First-principles data

At the r2SCAN+rVV10 level, Pb<sub>2</sub>CsBr<sub>5</sub> [P2<sub>1</sub>/c] shows a ρ<sub>calc</sub> of 5.93 g/cm3, a formation energy with respect to competing phases of 8 meV atom⁻¹ and a cohesive energy E<sub>c</sub> of 3.14 eV atom⁻¹.